Calculated properties

When Hf2Pd3In [P-3m1] is calculated with SevenNet-0 (machine-learned potential), the elastic stiffness constant C11 is 181.0 GPa, the elastic stiffness constant C12 is 131.3 GPa, the elastic stiffness constant C13 is 108.7 GPa, the elastic stiffness constant C33 is 170.8 GPa and the elastic stiffness constant C44 is 6.76 GPa. We ran PBEsol on IrRh2NiAl4 [R-3m] (remark: doubtful: the cell is unstable against strain in DFT) and found that its elastic stiffness constant C11 is 317.7 GPa, its elastic stiffness constant C12 is 177.6 GPa, its elastic stiffness constant C13 is 126.8 GPa, its elastic stiffness constant C33 is 371.7 GPa and its elastic stiffness constant C44 is 0.21 GPa.